First-principles data

Q: What does r²SCAN give for YCu₆Zn₆ (space group Immm, No. 71)?
A: The interband imaginary permittivity ε″ at 3 eV is 7.2 and the interband imaginary permittivity ε″ at 5 eV is 6.7.

Task: estimate the r²SCAN result for Ba₃Zn₂In₃ (space group C2/m, No. 12).
Answer: interband imaginary permittivity ε″ at 0.5 eV 60, interband imaginary permittivity ε″ at 0.75 eV 39, interband imaginary permittivity ε″ at 1 eV 29, interband imaginary permittivity ε″ at 1.25 eV 26, interband imaginary permittivity ε″ at 1.5 eV 22 and interband imaginary permittivity ε″ at 2 eV 13

Q: What does r²SCAN give for Sr₂Cu₅Si₃ (space group Ibam, No. 72)?
A: The interband imaginary permittivity ε″ at 3 eV is 7.3 and the interband imaginary permittivity ε″ at 5 eV is 6.9.

Q: What does r²SCAN give for Zr₄CoGa₁₂ (space group Im3̄m, No. 229)?
A: The interband imaginary permittivity ε″ at 0.5 eV is 94, the interband imaginary permittivity ε″ at 0.75 eV is 46, the interband imaginary permittivity ε″ at 1 eV is 51, the interband imaginary permittivity ε″ at 1.25 eV is 42, the interband imaginary permittivity ε″ at 1.5 eV is 27 and the interband imaginary permittivity ε″ at 2 eV is 19.

Q: What does r2SCAN+rVV10 give for CoTaTe₂ (space group P2₁/c, No. 14)?
A: The interband imaginary permittivity ε″ at 3 eV is 12 and the interband imaginary permittivity ε″ at 5 eV is 9.6.

Q: What does r²SCAN give for Zr₃Cu₂Zn₉ (space group Immm, No. 71)?
A: The interband imaginary permittivity ε″ at 3 eV is 11 and the interband imaginary permittivity ε″ at 5 eV is 13.

Task: estimate the r2SCAN+rVV10 result for Eu₃GaP₃ (space group Cmce, No. 64).
Answer: interband imaginary permittivity ε″ at 3 eV 7.5 and interband imaginary permittivity ε″ at 5 eV 10

Task: estimate the r²SCAN result for Y3P2Te (space group P-3m1).
Answer: interband imaginary permittivity ε″ at 3 eV 8.4 and interband imaginary permittivity ε″ at 5 eV 8.9